First-principles data

| formula | system | functional | remark | result |
|---|---|---|---|---|
| amorphous In-Ga-Zn oxide (In:Ga:Zn = 10:1:1) | O atom (bonded to 4 In; 2.60 Å from the defect) at interstitial H (charge +1; as a hydroxyl; nearest metals Ga at 2.4 Å, In at 2.6 Å, In at 2.8 Å, In at 2.9 Å and Zn at 3.2 Å) | LAK on r²SCAN geometries | such values missed their lab check; a learned potential made the glass; includes a lasting rearrangement of the glass | ¹⁷O NMR quadrupolar coupling parameter C_Q -1.19 MHz |
| amorphous In-Zn oxide (In:Zn = 1:5) | O atom (bonded to 4 Zn; 3.50 Å from the defect) at an O vacancy (charge +2; the missing O was bonded to 4 Zn; nearest metals Zn at 1.9 Å, Zn at 1.9 Å, Zn at 2.1 Å, Zn at 2.3 Å and Zn at 3.4 Å) | r2SCAN meta-GGA | such values missed their lab check; a learned potential made the glass; includes a lasting rearrangement of the glass | ¹⁷O NMR quadrupolar coupling parameter C_Q -2.24 MHz; quadrupole asymmetry parameter η 0.42 |
| amorphous Ga-Zn oxide (Ga:Zn = 1:1) | O atom (bonded to 2 Ga and 1 Zn at 1.85 to 1.98 Å), defect-free, quenched sample 7 | r²SCAN with semicore states | such values missed their lab check; a learned potential made the glass | ¹⁷O NMR quadrupolar coupling parameter C_Q 5.69 MHz |
| non-crystalline In-Zn oxide of metal composition In:Zn = 1:3 | O atom (of a hydroxyl; neighbours Zn at 2.03 Å (which has 4 O), Zn at 2.11 Å (3 O), Zn at 2.16 Å (4 O); H at 0.969 Å; 0.97 Å from the defect) at interstitial H (charge -1; as a hydroxyl; nearest metals Zn at 2.4 Å, Zn at 2.4 Å, Zn at 2.7 Å, Zn at 2.8 Å and Zn at 2.9 Å) | r2SCAN meta-GGA | such values missed their lab check; a learned potential made the glass; it may ionize in a larger cell; metals trap two of the electrons, and in HSE06 such forms are almost never as stable as charge +1; includes a lasting rearrangement of the glass | ¹⁷O NMR quadrupolar coupling parameter C_Q -6.89 MHz; quadrupole asymmetry parameter η 0.55 |